First-principles data

the aqueous oxidation of the Si-Si bond of SiF2-Si on an edge of a ten-atom cage cut from silicon and capped with H, as on a (100) face (a cluster model of silicon) by H2O2 with F⁻, 3 further explicit waters, etchant at 1 mol/L, its parts already together, an alternative to the lowest path found, multistep oxidation / r2SCAN-D4/SMD//B3LYP-D4 (remark: this method missed its lab check; the vibrations don't confirm a saddle) / ΔG‡ at 25 °C (maximum rise in G from the reactants or any prior minimum): 20.4 kJ mol⁻¹
(101) surface of α-cristobalite SiO$_{2}$ with 4.9 F/nm², ligand transfer F* + PCl3 → Cl* + PFCl2, which hands Cl to a top Si atom (originally bonded to 3 O and 1 F), cell area 1.63 nm² / HSE06-D3(BJ)//r2SCAN+rVV10 (remark: not checked against measurements) / reactant adsorption energy before reaction (negative means binding): -0.40 eV / ΔE (separated reactants → separated products): 0.19 eV / reaction energy to the adsorbed products, referenced to the separated reactants, excluding desorption: -0.07 eV / energy to desorb the gaseous product: 0.26 eV
reaction Ir(hfac)(CO)2* → Ir(CO)2* + hfac* on Ir(111) precovered with 5.6 NH per nm², 1.61 nm² cell, hfac: hexafluoroacetylacetonate / r2SCAN+rVV10//rev-vdW-DF2 (remark: the same calculation in rev-vdW-DF2 missed its lab check on clean surfaces' barriers; the layer has a lower arrangement that the search missed; the barrier may be too high, as the path starts above the reactants' lowest state; counts from the reactant's rearranged layer; the top may be too high, as its layer is in a higher form than the reactant's; the search may have missed a lower arrangement of the layer; the clean surface's value is doubtful) / E$_{TS}$(covered) − E$_{TS}$(clean), both relative to the gas phase: 0.95 eV
sapphire (aluminum oxide), Ge$_\text{Al}$-Ca$_\text{Al}$ associate, charge -1, spin 1/2, about C3 symmetry, nucleus: O with 2 Al at 1.82 to 1.84 Å, 1 Ge at 2.02 Å and 1 Ca at 2.29 Å, 2.02 Å from the atom with the most spin, mean of 3 alike / PBEsol on HSE06 geometries (remark: this charge is never the stable one) / ¹⁷O Fermi contact term: -60.6 MHz / anisotropic ¹⁷O hyperfine coupling constant b (A∥ = a + 2b): -10.3 MHz / ¹⁷O NQCC: 3.75 MHz / local spin population from Voronoi analysis: 0.066 electrons